Simulation summary

blue gold (AuIn₂), (110) slab, 11.6 Å thick film / DFT-LDA (remark: doubtful) / near-Fermi-level density of states (DOS, window half-width ≈ 0.2 eV): 0.389 states/eV per atom
NiCu4 [C2/m], (100) surface, 7.1 Å film / DFT-LDA / near-Fermi-level density of states (DOS, window half-width ≈ 0.2 eV): 0.513 states/eV per atom
orthorhombic CoPtSi₂ [Pmc2₁] / r2SCAN meta-GGA / near-Fermi-level density of states (DOS, window half-width ≈ 0.2 eV): 0.195 states/eV per atom
tetragonal TiNi₂AuZn₂(110) slab [P4mm], 4.2 Å thick film / r2SCAN+rVV10 / near-Fermi-level density of states (DOS, window half-width ≈ 0.2 eV): 0.664 states/eV per atom
CuAl, (110)-oriented slab, roughly 10 angstroms thick / PBE+D3 / near-Fermi-level density of states (DOS, window half-width ≈ 0.2 eV): 0.330 states/eV per atom
TaNb [Cmme], (010) surface, 4.7 Å film / DFT (PBE) / near-Fermi-level density of states (DOS, window half-width ≈ 0.2 eV): 1.424 states/eV per atom
TaNbCN [R3m], (11-20) surface, 9.4 Å film / optB88-vdW / near-Fermi-level density of states (DOS, window half-width ≈ 0.2 eV): 0.450 states/eV per atom
tetragonal LaIrNiAs₂ [P4/nmm] / r2SCAN meta-GGA / near-Fermi-level density of states (DOS, window half-width ≈ 0.2 eV): 0.496 states/eV per atom
C11b Cr₂Al(100) slab [I4/mmm], 7.3 Å thick film / RPBE (remark: doubtful) / near-Fermi-level density of states (DOS, window half-width ≈ 0.2 eV): 1.228 states/eV per atom
L12 TiPt₃(111) slab [Pm-3m], 6.8 Å thick film / optB88-vdW / near-Fermi-level density of states (DOS, window half-width ≈ 0.2 eV): 0.707 states/eV per atom
ordered Mg₀.₅Cd₀.₅, (110)-oriented slab, roughly 8 angstroms thick / r2SCAN+D3(BJ) / near-Fermi-level density of states (DOS, window half-width ≈ 0.2 eV): 0.343 states/eV per atom
γ-TiAl(110) slab [P4/mmm], 6.0 Å thick film / DFT (PBE) / near-Fermi-level density of states (DOS, window half-width ≈ 0.2 eV): 1.272 states/eV per atom
cubic ScPdZnAl(110) slab [F-43m], 4.5 Å thick film / DFT (PBEsol) / near-Fermi-level density of states (DOS, window half-width ≈ 0.2 eV): 0.627 states/eV per atom
Ba2InBi [Amm2], (110) surface, 3.6 Å film / DFT (PBE) / near-Fermi-level density of states (DOS, window half-width ≈ 0.2 eV): 0.842 states/eV per atom
Co2AlBi [P21], (001) surface, 5.0 Å film / DFT (PBEsol) / near-Fermi-level density of states (DOS, window half-width ≈ 0.2 eV): 1.974 states/eV per atom
cubic PdAsSe(110) slab [P2₁3], 8.6 Å thick film / DFT (PBEsol) / near-Fermi-level density of states (DOS, window half-width ≈ 0.2 eV): 0.437 states/eV per atom
orthorhombic ordered Hf₀.₅Zr₀.₅Si₂(100) slab [Pmma], 3.7 Å thick film / DFT (PBE) / near-Fermi-level density of states (DOS, window half-width ≈ 0.2 eV): 0.602 states/eV per atom
hexagonal SrIn₂(10-10) slab [P6₃/mmc], 8.7 Å thick film / DFT (PBEsol) / near-Fermi-level density of states (DOS, window half-width ≈ 0.2 eV): 0.851 states/eV per atom
1T-FeCl₂, nanosheet, N = 4 layers / rev-vdW-DF2 / near-Fermi-level density of states (DOS, window half-width ≈ 0.2 eV): 0.804 states/eV per atom / DOS spin polarization near E_F: -100 % / largest local spin magnetic moment μ_spin: 3.498 Bohr magnetons
orthorhombic FeCoB₂ [Amm2] / vdW-DF-cx / near-Fermi-level density of states (DOS, window half-width ≈ 0.2 eV): 0.652 states/eV per atom / average Fermi velocity: 2.038 10⁵ m/s / DOS spin polarization near E_F: -34.40 % / largest local spin magnetic moment μ_spin: 0.945 Bohr magnetons
CuPt-ordered GaAs₀.₅Sb₀.₅ [R3m] / r2SCAN+SOC (remark: doubtful) / near-Fermi-level density of states (DOS, window half-width ≈ 0.2 eV): 0.012 states/eV per atom
rhombohedral NiPt(10-10) slab [R-3m], 5.4 Å thick film / DFT-LDA / near-Fermi-level density of states (DOS, window half-width ≈ 0.2 eV): 1.850 states/eV per atom / DOS spin polarization near E_F: -44.24 % / largest local spin magnetic moment μ_spin: 0.778 Bohr magnetons
rhombohedral In₂Te₃ [R-3m], nanosheet, N = 3 layers / LDA (VWN)+SOC / near-Fermi-level density of states (DOS, window half-width ≈ 0.2 eV): 0.345 states/eV per atom
RuCoSi₂, (001)-oriented slab, roughly 9 angstroms thick / DFT (PBE) / near-Fermi-level density of states (DOS, window half-width ≈ 0.2 eV): 0.472 states/eV per atom